DFT results

- bare monoclinic HfO2(-111), reaction SiH2(NEt2)2 → SiH2(NEt2)* + NEt2* (dissociative adsorption), 1.31 nm² cell: RPBE//r²SCAN+rVV10 (remark: r2SCAN+rVV10 missed its lab check on barriers; a higher saddle may lie on the way) ΔE‡ (from the adsorbed state) -0.13 eV, relative energy of the transition state (zero = separated reactants) 0.97 eV, reverse activation energy 0.08 eV, energetic span δE, max(Ej − Ei) with state j after state i 1.11 eV
- substitutional zinc (Zn_Hf) near the interface in an amorphous HfO2-on-InGa3Zn2O8 stack, both layers amorphous, d = 1.7 Å from interface 1 into a-HfO2, local coordination 6 × O: r²SCAN (remark: one site in one model; involves a charge at which the stack's own anions bond to each other; not converged with the cell's size; the same calculation in HSE06 missed its lab check) 0/-2 CTL referenced to the VBM of amorphous InGa3Zn2O8 1.22 eV